Simulation summary

Crystal  Symmetry  Functional  Mean atoms-in-molecules (AIM) basin volume for Sm [Å³]  Mean atoms-in-molecules (AIM) basin volume for H [Å³]  Mean atoms-in-molecules (AIM) basin volume for C [Å³]  Mean atoms-in-molecules (AIM) basin volume for O [Å³]
Sm(HCO2)3  R3m  r2SCAN  15.1  4.5  5.8  13.7